With r²SCAN, we obtain for Mg2OSe (No. 59) a distance to the next valence band of 0.30 eV.
Calculations on V2RuRh9 (No. 123) with r²SCAN yield a resistivity times mean free path along worst axis of 16.0 ×10⁻¹⁶ Ω m².
With r2SCAN+rVV10, we obtain for C17H17ClN2O (No. 2) a hole mass (at 13° from [1−1−1]) of 6.2 m_e, a hole mass (at 25° from [11−1]) of 16 m_e and a hole mass (at 28° from a) of 30 m_e.
With r2SCAN+rVV10, we obtain for Sr3Pd4Bi4 (Immm) a unscreened plasma energy of free electrons of 3.41 eV, a least unscreened plasma energy over polarisations of 2.69 eV, a lowest plasmon of 11.12 eV, a plasmonic quality −ε1/ε2 at 633 nm of 0.23, a sunlight absorbed by an opaque piece of 51 % and a daylight through a 10 nm film of 50 %.
With r²SCAN, we obtain for Sc2PtSi (No. 38) a states at Fermi level with spin-orbit coupling of 0.47 per eV per atom and a cohesive energy with spin-orbit coupling of 5.54 eV/atom.
Calculations on SrAgAl3 (No. 63) with r²SCAN yield a computed band gap of 0.00 eV.
With r²SCAN, we obtain for Ba4CdIn (No. 123) a plasma frequency of 2.62 eV, a rms Fermi velocity of 4.47 ×10⁵ m/s, a resistivity times mean free path of 33.6 ×10⁻¹⁶ Ω m², a lowest plasma frequency of 1.26 eV, a highest plasma frequency of 3.08 eV and a resistivity times mean free path along best axis of 24.7 ×10⁻¹⁶ Ω m².
With r²SCAN, we obtain for YMg2Cu2 (No. 11) a permittivity at 633 nm (ε1) of -8.9 and a permittivity at 633 nm (ε2) of 17.
Calculations on Sr2AuIn (No. 123) with r²SCAN yield an energy of formation of -0.64 eV per atom.
Calculations on ScWRu2 (No. 123) with r²SCAN yield a nearest neighbours (W–Ru) of 2.68 Å and a nearest neighbours (Sc–Ru) of 2.75 Å.
With r²SCAN, we obtain for VRh3Zn2 (P4/mmm) an elastic constant (C11) of 288 GPa, an elastic constant (C12) of 181 GPa, an elastic constant (C13) of 168 GPa, an elastic constant (C33) of 280 GPa, an elastic constant (C44) of 105 GPa and an elastic constant (C66) of 119 GPa.
Calculations on tetragonal pentamolybdenum trisilicide (No. 140) with r²SCAN yield a plasma frequency of 3.41 eV, a rms Fermi velocity of 3.62 ×10⁵ m/s, a resistivity times mean free path of 16.1 ×10⁻¹⁶ Ω m², a lowest plasma frequency of 3.22 eV, a highest plasma frequency of 3.51 eV and a resistivity times mean free path along best axis of 15.3 ×10⁻¹⁶ Ω m².
With r2SCAN+rVV10 shifted to the HSE06 gap, we obtain for RbLiMnSe2 (No. 119) a refractive index at 589 nm (across c) of 2.28 and a refractive index at 589 nm (along c) of 2.16.
With r2SCAN+rVV10, we obtain for K2In2Te3 (No. 12) a band centre from the valence band top (filled shells, Te 5s) of -10.51 eV, an electrons per atom (filled shells, Te 5p) of 4.7 and a band centre from the valence band top (filled shells, Te 5p) of -1.81 eV.
With r²SCAN, we obtain for cupric selenate (No. 11) a bulk modulus of 60 GPa.
Calculations on Y3ScIr4 (No. 123) with r²SCAN yield a mean Bader charge (Y) of 1.68 e, a mean Bader charge (Sc) of 1.65 e and a mean Bader charge (Ir) of -1.67 e.